First-principles data

Formula, Case, Theory, Remark, Heat of formation [eV atom⁻¹]
In2TaNbP4I4, sheet, r2SCAN, doubtful: it includes the strain energy of another functional's geometry, -0.32